Computed values

We ran PBE on V_As^0 (site 1 of 2) in Cu6As2P3Br3 (space group R3) (28-atom cell) and found that its mean outward relaxation of the nearest neighbours around the defect is -0.267 Å and its greatest distance moved by any host atom is 1.741 Å. We ran LDA on a neutral Mg-on-Ga antisite in MgGa3 (space group P63/mmc) (24-atom cell) (remark: doubtful) and found that its density of states within about 0.4 eV of the Fermi energy is 0.409 states/eV per atom. When the (100) surface of YRh2Si2 (space group I4/mmm) (8.0 Å film) is calculated with r²SCAN, the avg. NN distance rNN is 2.485 Å, the height difference between the highest and lowest nuclei in the film is 6.219 Å and the shortest interatomic distance is 2.339 Å. We ran PBE+D3 on ordered Sn0.5Ge0.5O2 (space group Pmn2_1) and found that its theoretical largest spacing between adjacent energy levels near the Fermi level is 0.919 eV and its theoretical ε(lowest unoccupied) − ε(highest occupied) is 0.919 eV.